Simulation summary

Crystal	Space group	Case	Theory	Result
ScZnGaAl	Pmmm	-	HSE	lowest optical phonon at the zone centre (negative if imaginary) 126.9 cm⁻¹
GaB₃N₃As	P3m1	-	PET-OMAD-S (machine-learned potential)	lowest optical phonon at the zone centre (negative if imaginary) 116.4 cm⁻¹
Mg₂CoZn₃	R3̄m	-	GGA-PBEsol	bulk modulus 96 GPa
Ga₂B₂N₃As	Cm	-	HSE	computed smallest direct gap 0.931 eV; hole mass (harmonic mean over directions) 0.380 m_e
TiPdZnAl	F4̄3m	-	OFR2	volume 14.6 Å³ per atom
Y₃Rh₂Ag	P4/mmm	-1.5% biaxial strain parallel to (001)	PBEsol+DMFT	largest lasting moment of a d shell in the paramagnet 0.057 μB; largest instantaneous moment of a d shell 1.195 μB; mass enhancement of the quasiparticles 1.055
HfNi₅	Cmmm	-	GGA-PBEsol	density of states within about 0.2 eV of the Fermi level 1.029 states/eV per atom
Ca₃SiO₅	P4̄3m	-	r²SCAN	mean electron effective mass 0.45 electron masses